Calculated properties

With DD-PBE0 on HSE06 geometries, we obtain for yttrium on the zirconium site complexed with germanium on the zirconium site in baddeleyite (ZrO₂) (charge 0, spin 1/2, about C1 symmetry, nucleus: Zr with 7 O at 2.02 to 2.36 Å, 2.12 Å from the atom with the most spin) (remark: a lower, rearranged state exists; the isotropic part lacks core polarization) an axial ⁹¹Zr hyperfine coupling b (A∥ = a + 2b) of -0.88 MHz.